Calculated properties

GdCuO3 [Pnma], at 300 K by r²SCAN → a-axis lattice thermal conductivity of a single 100 nm grain 3.7 W m⁻¹ K⁻¹, intragrain lattice thermal conductivity along b for a grain size of 100 nm 8.9 W m⁻¹ K⁻¹, lattice thermal conductivity κ_L of an individual 100 nm crystallite along the c axis 4.9 W m⁻¹ K⁻¹